Calculated properties

crystal; symmetry; system; method; remark; electronic DOS in a window of about ±0.4 eV centered on the Fermi energy [states/eV per atom]
MAX-phase CGaMo₂; -; neutral oxygen interstitial, 32-atom supercell; r²SCAN; -; 0.511
hexagonal close-packed aluminium; -; substitutional indium dopant, x_In = 2.08%; GGA-PBE; doubtful; 0.379
beta-nickel monoaluminide; -; -; GGA-PBE; -; 0.416
In2BiP; P4mm; -; r2SCAN+D3(BJ); -; 0.253